First-principles data

diamond cubic Si [Fd-3m], In on Si's site next to interstitial Cr, charge 0, spin 5/2, about C3v symmetry, nucleus: Cr with 9 Si at 2.50 to 2.81 Å and 1 In at 2.64 Å, part of the defect and with the most spin by DD-PBE0 on HSE06 geometries (remark: not checked against measurements) -> chromium-53 nuclear quadrupole coupling constant (NQCC) 2.05 MHz
the gas-phase dissociative electron attachment e⁻ + TeH(NEt2) → TeH + NEt2⁻ by ωB97M-V//ωB97X-D3(BJ) (remark: not checked against measurements) -> thermochemical threshold at 0 K 0.92 eV
clean rutile GeO2(110), ordered monolayer of the thiol C10H5F17S (R-SH → RS* + H*, R = 1H,1H,2H,2H-perfluorodecyl, H* on a surface anion), 2.8 molecules per nm², 1 per cell by r2SCAN+rVV10 on rev-vdW-DF2 geometries (remark: not checked against measurements; sensitive to the slab's thickness) -> reaction energy per molecule relative to the uncoated surface and gas-phase molecules (negative = favorable) -2.45 eV
CH2CHCH2 overlayer on Ir(100), 1.19 nm² cell by RPBE//rev-vdW-DF2 (remark: a forced packing, past saturation) -> average formation energy per adsorbate at a coverage of 6.7 nm⁻², relative to gas-phase CH4 and H2 4.01 eV